Computed values

Compound & Case & Functional & Remark & Result \\
\hline
substitutional Cu at a top-layer Si site of the Si-terminated CoSi₂(111) surface & - & RPBE on rescaled rev-vdW-DF2 geometries & the same calculation in rev-vdW-DF2 missed its lab check on pure metals; the thin clean slab is slightly more stable with its upper planes slid & substitution energy (Cu taken from solid Cu, Si returned to solid Si) 1.27 eV; segregation energy (from the like site 6.1 Å deep, negative if this site is favored) 0.06 eV \\
B in place of one Si atom 4.6 Å below the Si/Ti-terminated C54-TiSi2(131) surface & axes a < b < c & RPBE on rescaled rev-vdW-DF2 geometries & the same calculation in rev-vdW-DF2 missed its lab check on pure metals & substitution energy (B taken from gaseous BH3 minus 3/2 H2, Si returned to solid Si) 0.85 eV \\
single phosphorus atom substituted into the copper lattice 1.2 Å beneath the (110) face & P shifts off the site during geometry optimization & RPBE on rescaled rev-vdW-DF2 geometries & the same calculation in rev-vdW-DF2 missed its lab check on pure metals & substitution energy (P taken from gaseous PH3 minus 3/2 H2, Cu returned to solid Cu) -0.12 eV; segregation energy (from the like site 3.7 Å deep, negative if this site is favored) -0.49 eV \\
substitutional ruthenium on an tungsten site in a-W₅₀Si₂₀N₃₀ & mean of the per-site values & PBEsol on r2SCAN geometries & not checked against measurements; a learned potential made the glass & substitution energy (against bulk Ru and bulk W) 0.42 eV \\